First-principles data

We ran PBEsol on BaSrLa2Au8 (Immm) and found that its density of states N(E) averaged over approximately EF ± 0.4 eV is 0.566 states/eV per atom, its frequency of the highest optical mode at Γ in the computed cell is 135.0 1/cm and its BaLaAu4–SrLaAu4 mixing energy (P6/mmm endmembers as reference) is 1.473 meV per atom.

We ran HISS on rhombohedral magnesium mercury zinc telluride (MgHg3ZnTe5) (R3m) (uniaxial strain ∥ [11-20]: -1.2%) and found that its calculated Eg^dir is 0.827 eV, its elastic strain energy is 0.752 meV per atom and its stress along the uniaxial loading direction (positive for tension) is -0.602 GPa.

We ran r2SCAN on tetragonal AgAlSiS4 (I-4) (+1% biaxial strain parallel to (001)) and found that its total (electronic + ionic) dielectric constant is 7.4.

When rhombohedral In5As2P3 (R3m) is calculated with PBEsol, the atomic volume is 26.5 Å^3/atom.

We ran PBEsol on Cd3HgZn3Te7 (R3m) and found that its stiffness matrix element C33 is 79.72 GPa, its stiffness matrix element C44 is 14.94 GPa, its VRH Poisson's ratio is 0.329, its longitudinal sound speed in the polycrystalline material is 3.307 km s⁻¹, its shear sound speed (polycrystalline) is 1.669 km s⁻¹ and its Debye temperature from elastic constants is 176.5 K.

We ran r2SCAN on tetragonal intermetallic Sr3AlIn2 (P4/mmm) and found that its crystallographic density Dx is 4.420 g/cm³, its avg. NN distance rNN is 3.469 angstrom, its cell length a is 3.996 angstrom, its c lattice constant is 12.22 angstrom and its avg. NN distance at the Al site (14 neighbors) is 3.675 angstrom.

We ran optB88-vdW on orthorhombic lutetium silicide (LuSi) (Cmcm) (remark: doubtful) and found that its mean carrier speed at the Fermi energy is 4.987 10⁵ m/s.

When kesterite-type Cu2ZnGeTe4 is calculated with r2SCAN+D3(BJ)-ATM, the atomic volume is 26.8 Å^3/atom.